Within AM05, ordered Ba₀.₂₅Ca₀.₇₅Se [P4/mmm] is found to have an elastic constant C13 of 16.09 GPa, an elastic constant C33 of 106.1 GPa, an elastic constant C44 of 21.60 GPa, a Poisson's ratio (Hill average) of 0.240, a longitudinal speed of sound in a polycrystal of 4.513 km/s and a transverse speed of sound in a polycrystal of 2.639 km/s. K₂TeCl₄I₂ [I4/m] was studied in GGA-PBEsol, where its elastic constant C13 equals 8.75 GPa, its elastic constant C33 equals 18.20 GPa, its elastic constant C44 equals 6.36 GPa, its Poisson's ratio (Hill average) equals 0.293, its longitudinal speed of sound in a polycrystal equals 2.130 km/s and its transverse speed of sound in a polycrystal equals 1.153 km/s. AgInSn₂ [P4/mmm] was studied in HSE, where its elastic constant C13 equals 43.55 GPa, its elastic constant C33 equals 54.41 GPa, its elastic constant C44 equals 14.37 GPa, its Poisson's ratio (Hill average) equals 0.396, its longitudinal speed of sound in a polycrystal equals 2.879 km/s and its transverse speed of sound in a polycrystal equals 1.194 km/s. Within GGA-PBEsol, BeZnSnSiP4 [I-4] is found to have an elastic constant C13 of 60.31 GPa, an elastic constant C33 of 134.9 GPa, an elastic constant C44 of 64.93 GPa, a Poisson's ratio (Hill average) of 0.247, a longitudinal speed of sound in a polycrystal of 6.393 km/s and a transverse speed of sound in a polycrystal of 3.705 km/s. Within GGA-PBEsol, CdGa₄P₄S [R3m] is found to have an elastic constant C13 of 42.07 GPa, an elastic constant C33 of 164.2 GPa, an elastic constant C44 of 36.53 GPa, a Poisson's ratio (Hill average) of 0.269, a longitudinal speed of sound in a polycrystal of 5.623 km/s and a transverse speed of sound in a polycrystal of 3.159 km/s. Within GGA-PBEsol, MgCdO2 [I-42d] is found to have an elastic constant C13 of 103.4 GPa, an elastic constant C33 of 126.2 GPa, an elastic constant C44 of 51.24 GPa, a Poisson's ratio (Hill average) of 0.377, a longitudinal speed of sound in a polycrystal of 5.518 km/s and a transverse speed of sound in a polycrystal of 2.452 km/s. Within GGA-PBEsol, Cs2AgRhCl6 [P-3m1] is found to have an elastic constant C13 of 1.26 GPa, an elastic constant C33 of 22.06 GPa, an elastic constant C44 of 1.76 GPa, a Poisson's ratio (Hill average) of 0.289, a longitudinal speed of sound in a polycrystal of 2.043 km/s and a transverse speed of sound in a polycrystal of 1.112 km/s. Pb₂CdSe₂Te [P3m1] was studied in BEEF-vdW, where its elastic constant C13 equals 33.44 GPa, its elastic constant C33 equals 64.16 GPa, its elastic constant C44 equals 17.91 GPa, its Poisson's ratio (Hill average) equals 0.336, its longitudinal speed of sound in a polycrystal equals 2.960 km/s and its transverse speed of sound in a polycrystal equals 1.470 km/s. MgPdGa [P-6m2] was studied in GGA-PBEsol, where its elastic constant C13 equals 47.10 GPa, its elastic constant C33 equals 134.8 GPa, its elastic constant C44 equals 31.34 GPa, its Drude plasma energy (mean over directions) equals 6.385 eV, its Drude plasma energy (in the basal plane) equals 7.058 eV and its Drude plasma energy (along c) equals 4.762 eV. Within GGA-PBEsol, Al₃B₄N₇ [R3m] is found to have an elastic constant C13 of 99.25 GPa, an elastic constant C33 of 720.4 GPa, an elastic constant C44 of 128.1 GPa, a Poisson's ratio (Hill average) of 0.249, a Vickers hardness (empirical estimate) of 24.31 GPa and a longitudinal speed of sound in a polycrystal of 11.97 km/s. Within GGA-PBEsol, BaMn₂SbAs [I4mm] (remark: not the ground state) is found to have an elastic constant C13 of 52.69 GPa, an elastic constant C33 of 91.86 GPa, an elastic constant C44 of 49.56 GPa, a largest spin moment on one atom of 2.125 μB, a Poisson's ratio (Hill average) of 0.265 and a longitudinal speed of sound in a polycrystal of 4.229 km/s. Within r²SCAN, FeGeN₂ [P6₃/mmc] is found to have an elastic constant C13 of 145.7 GPa, an elastic constant C33 of 482.7 GPa, an elastic constant C44 of 127.8 GPa, a largest spin moment on one atom of 1.800 μB, a Poisson's ratio (Hill average) of 0.224 and a longitudinal speed of sound in a polycrystal of 6.995 km/s. TiNiGe [P-6m2] was studied in GGA-PBEsol, where its elastic constant C13 equals 104.1 GPa, its elastic constant C33 equals 217.1 GPa, its elastic constant C44 equals 82.98 GPa, its Poisson's ratio (Hill average) equals 0.286, its longitudinal speed of sound in a polycrystal equals 6.194 km/s and its transverse speed of sound in a polycrystal equals 3.392 km/s. LaPbO₂Cl [I4mm] was studied in GGA-PBEsol, where its elastic constant C13 equals 16.23 GPa, its elastic constant C33 equals 32.08 GPa, its elastic constant C44 equals 12.81 GPa, its Poisson's ratio (Hill average) equals 0.252, its longitudinal speed of sound in a polycrystal equals 3.117 km/s and its transverse speed of sound in a polycrystal equals 1.794 km/s. LuLiSSe [R-3m] was studied in GGA-PBEsol, where its elastic constant C13 equals 43.93 GPa, its elastic constant C33 equals 82.94 GPa, its elastic constant C44 equals 34.45 GPa, its Poisson's ratio (Hill average) equals 0.351, its longitudinal speed of sound in a polycrystal equals 3.747 km/s and its transverse speed of sound in a polycrystal equals 1.796 km/s. Within GGA-PBEsol, SrPdCuZn [R3m] is found to have an elastic constant C13 of 23.44 GPa, an elastic constant C33 of 82.49 GPa, an elastic constant C44 of 15.05 GPa, a Drude plasma energy (mean over directions) of 5.474 eV, a Drude plasma energy (in the basal plane) of 6.227 eV and a resistivity times mean free path, ρλ (mean over directions) of 12.79 10⁻¹⁶ Ω m².